Calculated properties

[r2SCAN] KTaO3 (KTO) in Pm-3m, No. 221, As substitutional on Ta, doped with 25% arsenic: strong-absorption onset (α = 10 μm⁻¹) = 3.862 eV, reflectance (589 nm) = 15.49 %, refractive index at a wavelength of 589 nm = 2.298, extinction coefficient κ (λ = 589 nm) = 0.000, refractive index at a wavelength of 193 nm = 1.171
[TASK] Mg4Cd3Hg3S2Se8 in Pm: strong-absorption onset (α = 10 μm⁻¹) = 2.811 eV, reflectance (589 nm) = 19.03 %, refractive index at a wavelength of 589 nm = 2.522, extinction coefficient κ (λ = 589 nm) = 0.234, refractive index at a wavelength of 193 nm = 2.285, extinction coefficient κ (λ = 193 nm) = 0.732
[N12] AgLiCs2Br3Cl in P4mm, No. 99: strong-absorption onset (α = 10 μm⁻¹) = 4.071 eV, reflectance (589 nm) = 9.187 %, refractive index at a wavelength of 589 nm = 1.870, extinction coefficient κ (λ = 589 nm) = 0.000, refractive index at a wavelength of 193 nm = 2.342, extinction coefficient κ (λ = 193 nm) = 0.826
[MS2] Sb4SiSe2S6 in R3m: strong-absorption onset (α = 10 μm⁻¹) = 1.882 eV, reflectance (589 nm) = 35.82 %, refractive index at a wavelength of 589 nm = 3.904, extinction coefficient κ (λ = 589 nm) = 0.533, refractive index at a wavelength of 193 nm = 1.235, extinction coefficient κ (λ = 193 nm) = 1.840
[HSE06] PbSr4O6 in R-3c, No. 167: strong-absorption onset (α = 10 μm⁻¹) = 4.290 eV, reflectance (589 nm) = 10.88 %, refractive index at a wavelength of 589 nm = 1.985, extinction coefficient κ (λ = 589 nm) = 0.000, refractive index at a wavelength of 193 nm = 2.322, extinction coefficient κ (λ = 193 nm) = 0.249
[evGW0@PBEsol] Cr2In3ScO12 in Amm2, No. 38: strong-absorption onset (α = 10 μm⁻¹) = 4.758 eV, reflectance (589 nm) = 13.52 %, refractive index at a wavelength of 589 nm = 2.163, extinction coefficient κ (λ = 589 nm) = 0.000, refractive index at a wavelength of 193 nm = 2.391, extinction coefficient κ (λ = 193 nm) = 0.900
[HSE12s] Al2Rb2SeS3 in P1, No. 1: strong-absorption onset (α = 10 μm⁻¹) = 5.141 eV, reflectance (589 nm) = 10.55 %, refractive index at a wavelength of 589 nm = 1.962, extinction coefficient κ (λ = 589 nm) = 0.000, refractive index at a wavelength of 193 nm = 2.728, extinction coefficient κ (λ = 193 nm) = 0.950
[SCAN+rVV10] Rh2BiPS2 in P21: strong-absorption onset (α = 10 μm⁻¹) = 1.443 eV, reflectance (589 nm) = 50.81 %, refractive index at a wavelength of 589 nm = 4.892, extinction coefficient κ (λ = 589 nm) = 2.251, refractive index at a wavelength of 193 nm = 1.476, extinction coefficient κ (λ = 193 nm) = 2.031
[HSE06] Cs2H2SSe in P-1, No. 2: strong-absorption onset (α = 10 μm⁻¹) = 4.642 eV, reflectance (589 nm) = 7.371 %, refractive index at a wavelength of 589 nm = 1.745, extinction coefficient κ (λ = 589 nm) = 0.000, refractive index at a wavelength of 193 nm = 1.907, extinction coefficient κ (λ = 193 nm) = 0.443
[LDA] Ba3AsPS8 in P3m1, No. 156: strong-absorption onset (α = 10 μm⁻¹) = 2.947 eV, reflectance (589 nm) = 21.65 %, refractive index at a wavelength of 589 nm = 2.736, extinction coefficient κ (λ = 589 nm) = 0.102, refractive index at a wavelength of 193 nm = 2.086, extinction coefficient κ (λ = 193 nm) = 1.869
[r2SCAN] Pd3Ti2ZrGeSi2 in Cm, No. 8: strong-absorption onset (α = 10 μm⁻¹) = 1.639 eV, reflectance (589 nm) = 57.82 %, refractive index at a wavelength of 589 nm = 5.658, extinction coefficient κ (λ = 589 nm) = 3.053, refractive index at a wavelength of 193 nm = 1.676, extinction coefficient κ (λ = 193 nm) = 2.670
[MN15-L] CaH4O2Br2 in C2/m, No. 12: strong-absorption onset (α = 10 μm⁻¹) = 5.309 eV, reflectance (589 nm) = 5.972 %, refractive index at a wavelength of 589 nm = 1.647, extinction coefficient κ (λ = 589 nm) = 0.000, refractive index at a wavelength of 193 nm = 2.123, extinction coefficient κ (λ = 193 nm) = 0.328